Calculated properties

Al on H on 1-plane Si on GaP(110) by PBEsol => base-10 logarithm of the density of mid-gap states 13.73 per eV and cm², interfacial work of separation 0.167 J/m2
Au–InP(110) junction with 2 ML of MgSe inserted at the interface by PBEsol => base-10 logarithm of the density of mid-gap states 13.31 per eV and cm², interfacial work of separation 0.999 J/m2, slope parameter S 0.31